Calculated properties

Task: estimate the r²SCAN+rVV10 result for o-HfO2 (Pca2_1) anion-doped with Se on 1.56% of the anion sublattice (zero stress, Hf32O63Se supercell, single domain, axis 1 ∥ long axis, axis 3 ∥ P (fluorite reference)) (remark: not checked against measurements).
Answer: piezoelectric constant d33 -2.3 pm/V, piezoelectric constant d31 -2.5 pm/V, piezoelectric constant d32 -2.0 pm/V, piezoelectric constant d15 -2.5 pm/V, piezoelectric constant d24 7.2 pm/V and piezoelectric constant d33,f of a clamped film (along c) -3.74 pm/V

Task: estimate the r²SCAN+rVV10 result for polar orthorhombic (Pca21) Hf0.5Zr0.5O2 with Gd on 6.25% of the cation sites, Ge on 3.12% of the cation sites and compensating vacancies on 1.56% of the O sites (stress-free, one quasi-random Zr15Hf14Gd2GeO63 cell, single domain, axis 1 the long one and 3 along the polarization as counted from fluorite) (remark: not checked against measurements; functionals disagree widely).
Answer: piezoelectric constant d33 -1.6 pm/V and piezoelectric constant d33,f of a clamped film (along c) -2.96 pm/V